DFT results

Within DFT-PBE, LaCo₂GeSi(100) [I4mm] (8.0 Å slab) is found to have a surface energy γ of 1.42 J/m^2.

HfVN₂(11-20) [P-6m2] (3.6 Å slab) was studied in PET-OMat-S (machine-learned potential), where its surface energy γ equals 1.42 J/m^2.

Hf₂TiCN₂(010) [Imm2] (11.3 Å slab) was studied in DFT-r2SCAN, where its surface energy γ equals 1.69 J/m^2.

The (001) surface of Ni [Fm-3m] (3.5 Å film) was studied in MEAM (force field), where its surface energy γ equals 1.93 J/m^2. Experimentally, Ni (Fm-3m) has a mean surface energy of 2.28 J/m² (solid-vapor surface).

Within CHGNet 0.3.0 (machine-learned potential), hcp Zn(11-20) [P6₃/mmc] (9.2 Å slab) is found to have a surface energy γ of 0.44 J/m^2. Measurements on Zn (P63/mmc) find a mean surface energy of 0.83 J/m² (at melting point).

Within SCAN, B1 NaF(001) (11.6 Å slab) (remark: doubtful: it includes the strain energy of another functional's geometry) is found to have a surface energy γ of 0.40 J/m^2.

Within PET-OMat-S+D3(BJ) (machine-learned potential), InAl₂AsSb₂(010) [Cm] (4.4 Å slab) is found to have a surface energy γ of 0.61 J/m^2.

Within PET-MAD-S 1.6 (machine-learned potential), YHg(110) [Pm-3m] (13.0 Å slab) is found to have a surface energy γ of 1.06 J/m^2.

Within MACE-MPA-0 (machine-learned potential), the (110) surface of NbNO [I41md] (9.7 Å film) is found to have a surface energy γ of 1.23 J/m^2.

YScAlN₃(11-20) [P3m1] (6.3 Å slab) was studied in DFT (LDA), where its surface energy γ equals 2.23 J/m^2.

The (010) surface of CaCd2C3N6 [C2/m] (10.7 Å film) was studied in DFT (LDA) (remark: doubtful: it includes the strain energy of another functional's geometry), where its surface energy γ equals 0.68 J/m^2.

Within DFT-PBE, NbVP₂(010) [Imm2] (6.6 Å slab) is found to have a surface energy γ of 2.17 J/m^2.

Within DFT-PBE, monoclinic GaAlO₃(001) (5.6 Å slab) is found to have a surface energy γ of 1.78 J/m^2.

Within DFT-PBEsol, TiPdSi(110) [F-43m] (4.1 Å slab) is found to have a surface energy γ of 2.06 J/m^2.

Within MACE-MPA-0 (machine-learned potential), MoPAs(010) [Cmc2₁] (11.6 Å slab) is found to have a surface energy γ of 0.80 J/m^2.

ZnSiO₃(100) [C2/m] (11.8 Å slab) was studied in PBE+U (remark: doubtful: it includes the strain energy of another functional's geometry), where its surface energy γ equals 1.87 J/m^2.

The (10-10) surface of HgS [P63mc] (3.6 Å film) was studied in DFT-PBEsol, where its surface energy γ equals 0.23 J/m^2.

Within SevenNet-0 (machine-learned potential), Ta₂O₅(010) [Pmmn] (19.5 Å slab) is found to have a surface energy γ of 0.61 J/m^2.

Within PBE+D4, Cd₂SSe(11-20) [R3m] (8.4 Å slab) (remark: doubtful: it includes the strain energy of another functional's geometry) is found to have a surface energy γ of 0.47 J/m^2.

Within rev-vdW-DF2, WMo₂(001) [Fmmm] (13.4 Å slab) is found to have a surface energy γ of 3.11 J/m^2.

Within DFT (LDA), the (100) surface of Sc2InN3 [P21/m] (16.6 Å film) (remark: doubtful: it includes the strain energy of another functional's geometry) is found to have a surface energy γ of 2.64 J/m^2.

Bi₂Se₃(100) [Pnma] (5.8 Å slab) was studied in DFT-PBEsol, where its surface energy γ equals 0.14 J/m^2.

The (10-10) surface of alpha-NiS [P63/mmc] (14.9 Å film) was studied in DFT-PBE, where its surface energy γ equals 0.45 J/m^2.

Within BLYP, ZrTi₂N₂O(110) [I4mm] (10.9 Å slab) (remark: doubtful: it includes the strain energy of another functional's geometry) is found to have a surface energy γ of 0.63 J/m^2.

M'-YTaO₄(010) [P2/c] (11.1 Å slab) was studied in PET-OMAD-S (machine-learned potential), where its surface energy γ equals 0.75 J/m^2.

HInO₂(100) [Pmn2₁] (11.7 Å slab) was studied in MACE-MPA-0 (machine-learned potential), where its surface energy γ equals 1.18 J/m^2.

The (100) surface of WRuO4 [Cmmm] (6.8 Å film) was studied in PET-OMAD-S (machine-learned potential), where its surface energy γ equals 1.25 J/m^2.

Within DFT-PBE, RuCoSi₂(110) [P4/mmm] (4.1 Å slab) is found to have a surface energy γ of 1.38 J/m^2.

Within DFT-PBEsol, the (001) surface of K2MnF4 [I4/mmm] (6.6 Å film) is found to have a surface energy γ of 0.23 J/m^2.

Within DFT-PBE, CrCTe(100) [Pmn2₁] (5.1 Å slab) is found to have a surface energy γ of 0.56 J/m^2.

Within DFT (LDA), Si₂GeN₄(010) [P2₁/m] (4.4 Å slab) (remark: doubtful: it includes the strain energy of another functional's geometry) is found to have a surface energy γ of 3.02 J/m^2.

AgCuAs₂S₂(100) [Pmn2₁] (3.8 Å slab) was studied in RPBE (remark: doubtful: it includes the strain energy of another functional's geometry), where its surface energy γ equals 0.20 J/m^2.